First-principles data

## first intermediate in the aqueous cleavage of the Si-N bond of SiF3-NHSiH3 (a cluster model of silicon nitride) by water (helped by acetic acid), 3 further explicit waters, etchant at 1 mol/L, associative path; at this point: adduct
B3LYP-D4/C-PCM results
Si-N distance (bond to the leaving group): 1.709 Å
Si-O distance (new bond): 1.724 Å
angle between the new bond and the bond to the leaving group: 124 degrees

## gaseous ZnMe2(NHMe2)⁺, doublet, cation of: (dimethylamine)dimethylzinc
ωB97X-D3(BJ) results
Hirshfeld charge on the Zn atom: 0.54 e
least positive Hirshfeld charge on one methyl ligand: -0.08 e
most positive Hirshfeld charge on one methyl ligand: 0.14 e
Hirshfeld charge on the dimethylamine ligand: 0.40 e
Hirshfeld spin population on the Zn atom: 0.13
lowest Hirshfeld spin population on one methyl ligand: 0.17

## gaseous CoCl2(OH)⁺, quartet, rearranged, cation of: dichloro(hydroxo)cobalt
ωB97X-D3(BJ) results
shortest Co-Cl distance: 2.054 Å
Co-O distance: 1.962 Å

## amorphous SiO<sub>2</sub> film surface with an areal OH density of 4.1/nm², reaction O-[C4H12NSi]* + HfI4 → O-HfI3* + [C4H12NSi]I at a full inhibitor layer of bis(dimethylamino)dimethylsilane (bound by SiMe2(NMe2)2 + H* → SiC4H12N* + C2H7N; 2.1 per nm²), less one molecule per cell,, supercell area 1.45 nm², p<sub>gas</sub> = 10 Pa
transition-state theory on optB88-vdW//r2SCAN+rVV10 results
remark: not checked against measurements; one patch of a glass that a learned potential made; the reference layer relaxed to a lower form; the slab has a lower form; with estimated vibrations
log10 of the rate constant of the reaction from the adsorbed state in s⁻¹ (250 °C): -2.1

## N on O's site in amorphous In-Ga oxide (In:Ga = 1:1), at an O site originally bonded to Ga at 1.81 Å, In at 2.05 Å, In at 2.21 Å
HISS results
remark: a learned potential made the glass; not checked against measurements, and a related check on crystals missed; one site in one model
transition level below conduction band (+1/-1): 1.15 eV
transition level above valence band (+1/-1): 2.39 eV

## the aqueous cleavage of the Si-Ge bond of Si(GeH3)(OH)2-GeH3 (a cluster model of SiGe) by H3PO4, 3 further explicit waters, etchant at 1 mol/L, associative path
LC-ωPBE-D3(BJ)/SMD//B3LYP-D4 results
remark: this method missed its lab check; ωB97M-V's barriers for Ge and SiGe are far above those from measured etch rates
Gibbs energy barrier at 25 °C (largest rise from the reactants or any minimum reached first): 94.4 kJ/mol
log10 of the Eyring rate per bond in s⁻¹ (25 °C, 1 mol/L of etchant): -3.7

## polar o-phase (Pca21) ZrO<sub>2</sub> (001) film with 6 layers of metal ions and vacuum on both sides, polar c axis, in-plane lattice parameters relaxed, as-cut surface areas, clean surfaces, faces labeled by the as-cut polarization
r2SCAN+rVV10 results
remark: not checked against measurements; the film left that phase as it relaxed, and what it became depends on the search
spacing between cation layers 1 and 2 (counted from the polarization's positive face): 2.447 Å
spacing between cation layers 2 and 3 (counted from the polarization's positive face): 2.867 Å
spacing between cation layers 3 and 4 (counted from the polarization's positive face): 2.434 Å
spacing between cation layers 4 and 5 (counted from the polarization's positive face): 2.867 Å
spacing between cation layers 5 and 6 (counted from the polarization's positive face): 2.447 Å

## bare (110)-oriented tungsten surface, surface W atom (bonded to 10 W, and to 3 C of the adsorbate; level with the adsorbate-free surface's top heavy atom) beside reacted thiophene (split into C4H4 (on W) and S (on W)), adsorbed at an areal density of 0.88/nm²
r2SCAN on r2SCAN+rVV10 geometries results
remark: other products may be lower
Bader charge of W (ground state): 0.34 e
Bader charge of W (with the core hole, counting its charge): -0.25 e

## bare, unpassivated (10-10) AlN, Si atom (in C3H9Si; bonded to 3 C, and to N of the surface) of reacted SiMe4 (split into C3H9Si (on Al and N) and CH3 (on Al)), adsorbed at an areal density of 1.08/nm²
r2SCAN+rVV10 results
remark: other products may be lower
shortest bond length Si-C: 1.87 Å
longest bond length Si-C: 1.94 Å
bond length Si-N (to the surface): 1.76 Å
height above the adsorbate-free surface's top heavy atom: 1.8 Å

## oxygen vacancy occupied by one hydrogen atom in low-density amorphous InGaZnO<sub>4</sub> (ρ = 4.75 g/cm³), average over sites, Fermi energy at the conduction band bottom, with respect to ½O<sub>2</sub> and ½H<sub>2</sub>
DFT (r2SCAN) results
remark: a learned potential made the glass; not checked against measurements; some of its traps are shallow in r2SCAN, and may ionise in a larger cell
formation energy (charge -1): 4.30 eV

## In-Ga-Zn oxide (amorphous, 1:4:1 metal atomic ratio), O vacancy (charge +1; the missing O was bonded to 1 In and 2 Ga; nearest metals In at 1.2 Å, Ga at 2.6 Å, Ga at 3.1 Å, Ga at 3.3 Å and Zn at 3.4 Å)
HSE06 on r2SCAN geometries results
remark: not checked against measurements; a learned potential made the glass; this form is never the stable one in HSE06
standard deviation of the whole ESR pattern from In, Ga and H hyperfine splittings: 887.9 mT
standard deviation of the whole ESR pattern from In, Ga and H hyperfine splittings (without the nucleus that adds most): 7.0 mT
participation ratio of the spin (as a share of a cell of about 170 atoms): 0.017

## anatase-phase TiO<sub>2</sub> in which 1 Be and 2 Ta replace Ti atoms in a cell of 16 formula units, minimum-energy configuration among those examined, symmetry P1, at zero applied stress, ideal anatase axes ordered a ≤ b
DFT (PBEsol) results
remark: the same calculation in r2SCAN+rVV10 missed its lab check; the cell is polar, so this may be a frozen ferroelectric's response
soft-mode frequency along a: 239 cm-1
soft-mode frequency along b: 239 cm-1
soft-mode frequency along c: 309 cm-1
soft-mode share of the ionic permittivity along a: 0.11
soft-mode share of the ionic permittivity along b: 0.09
soft-mode share of the ionic permittivity along c: 0.17

## gas-phase ion-pair formation e⁻ + GeHEt → GeH⁻ + C2H5⁺ + e⁻
ωB97M-V//ωB97X-D3(BJ) results
remark: not checked against measurements
thermochemical threshold energy at 0 K: 9.45 eV

## unimolecular gas-phase decomposition of Nb(SiH<sub>3</sub>)Cl<sub>4</sub> to NbCl<sub>4</sub> + SiH<sub>3</sub>
B2GP-PLYP-D3(BJ)//ωB97X-D3(BJ) results
remark: not checked against measurements
bond dissociation energy at 0 K: 1.56 eV

## second transition state in the aqueous cleavage of the Si-N bond of Si(NHSiH3)3-NH2 (a cluster model of silicon nitride) by HF2⁻ with NH4⁺, 3 further explicit waters, etchant at 1 mol/L, its parts already together, associative path; at this point: Si-N breaks
B3LYP-D4/C-PCM results
Si-N distance (bond to the leaving group): 2.794 Å
magnitude of the imaginary frequency: 91 cm-1

## gaseous VCl3(NMe2), name: trichloro(dimethylamido)vanadium
ωB97M-V//ωB97X-D3(BJ) results
V 3d share of the extra electron's orbital in the relaxed anion: 58 %
N 2p share of the extra electron's orbital in the relaxed anion: 20 %
Cl 3p share of the extra electron's orbital in the relaxed anion: 15 %
H 1s share of the extra electron's orbital in the relaxed anion: 4 %
root-mean-square radius of the extra electron's orbital in the relaxed anion: 1.6 Å